DFT results

Crystal & Symmetry & System & Functional & Result \\
\hline
monoclinic trihafnium tetranitride (Hf$_3$N$_4$) & C2/m & - & DFT-r2SCAN & heat of formation -1.88 eV atom⁻¹ \\
orthorhombic AlScSr$_2$O$_5$ & Ima2 & at 600 K & DFT-r2SCAN & κ$_{ph}$ ∥ a 1.6 W/(m·K); b-direction phonon thermal conductivity k$_{ph}$ 1.8 W/(m·K); lattice thermal conductivity κ$_l$ in the c direction 2.2 W/(m·K) \\